When hexagonal SrPt3Al2 [P6/mmm, hexagonal] is calculated with r2SCAN (remark: doubtful), the basal-plane Drude plasma energy ħω_p is 3.395 eV. When rhombohedral TiNiSi4 [R-3m, rhombohedral] is calculated with PBEsol (remark: doubtful), the basal-plane Drude plasma energy ħω_p is 2.824 eV, the Drude plasma energy ħω_p along the c axis is 3.753 eV and the ρλ along the c-axis is 16.43 10⁻¹⁶ Ω m². When rhombohedral HfNiSi4 [R-3m, rhombohedral] is calculated with PBEsol (remark: doubtful), the basal-plane Drude plasma energy ħω_p is 3.137 eV, the ρλ figure of merit for basal-plane transport is 23.46 10⁻¹⁶ Ω m² and the ρλ along the c-axis is 15.27 10⁻¹⁶ Ω m². We ran r2SCAN on hexagonal TaAuZn4 [P6/mmm, hexagonal] (remark: doubtful) and found that its basal-plane Drude plasma energy ħω_p is 4.470 eV. We ran PBEsol on HfRhPtSi [I-4m2] (on the lattice of HfRhPtAl) (remark: doubtful) and found that its basal-plane Drude plasma energy ħω_p is 3.510 eV, its Drude plasma energy ħω_p along the c axis is 3.798 eV and its ρλ figure of merit for basal-plane transport is 10.12 10⁻¹⁶ Ω m². When hexagonal YAlGe [P-6m2, hexagonal] is calculated with r2SCAN (remark: doubtful), the basal-plane Drude plasma energy ħω_p is 2.296 eV and the ρλ along the c-axis is 47.65 10⁻¹⁶ Ω m².